Within PBEsol + spin-orbit coupling + Boltzmann transport, the rough fcc Ir(100) surface with 0.25 monolayer of self-adatoms randomly distributed over lattice sites (sample-averaged (N = 2), 118 Å² surface area per cell) (remark: the same calculation in r2SCAN missed its lab check) is found to have a non-specularity 1 − p of electron scattering (0 if specular) of 0.729 and a thickness-normalized surface resistivity contribution, Δρ·t per surface, thick film of 5.60 μΩ cm nm.
fcc Cu(110) roughened by a compact island of about half a monolayer of its own atoms (periodic surface cell of 108 Å²) was studied in LAK + Boltzmann transport (remark: the same calculation in r2SCAN missed its lab check), where its non-specularity 1 − p of electron scattering (0 if specular) equals 0.329, its dρ/d(1/t) per surface in the thick-film limit, averaged over transport directions equals 4.34 μΩ cm nm, its Δρ·d per surface, thick-film limit, I ∥ [1-10] equals 3.06 μΩ cm nm and its Δρ·d per surface, thick-film limit, I ∥ [001] equals 5.64 μΩ cm nm.